[DFT (r2SCAN)] amorphous oxide of In and Zn in the atomic ratio 1:2, 12 non-hydroxyl O atoms (those within 4 Å of the defect) at interstitial H (charge +1; as a hydroxyl; nearest metals Zn at 2.5 Å, In at 2.5 Å, In at 2.7 Å, In at 2.7 Å and In at 2.8 Å) (remark: not checked against measurements; a learned potential made the glass; without the cell's charged background, about 0.2 eV higher per unit of positive charge): mean O 1s binding energy shift in the initial-state approximation, relative to the same atoms without the defect = 0.12 eV